crystal & case & method & remark & result \\
\hline
adsorbate-free Co(0001) & surface Co atom (bonded to 9 Co, and to Cl and Mo of the adsorbate; level with the adsorbate-free surface's top heavy atom; one of 4 alike) beside reacted MoCl5 (split into Cl4Mo (on Co) and Cl (on Co)), adsorbate coverage of 1.19 per nm² & RPBE ΔSCF on r²SCAN+rVV10 geometries & its lab check passed, but had no case like this; other products may be lower; about the mean of a spin-split line & XPS chemical shift of Co 2p3/2 from the substrate component -0.33 eV \\
bare CoSi2(111), ending in a Si-Co-Si trilayer & Co atom (in C2CoNO3; bonded to N and 2 C, and to Si and Co of the surface) of reacted Co(CO)3(NO) (split into C2CoNO3 (on Co and Si) and CO (on Co)), coverage 0.91 per nm² & r²SCAN ΔSCF on r²SCAN+rVV10 geometries & not checked against measurements; other products may be lower; less sure for a transition metal in a compound & Co 2p3/2 CLS after adding the surface's pre-adsorption work function (ref. Co bonded to N and 3 C in Co(CO)3(NO) gas) -2.52 eV; initial-state part of the Co 2p3/2 shift (relative to Co bonded to N and 3 C in gaseous Co(CO)3(NO), after adding the adsorbate-free surface's work function) 0.22 eV; final-state (screening) part of the Co 2p3/2 shift (relative to Co bonded to N and 3 C in gaseous Co(CO)3(NO), after adding the adsorbate-free surface's work function) -2.74 eV \\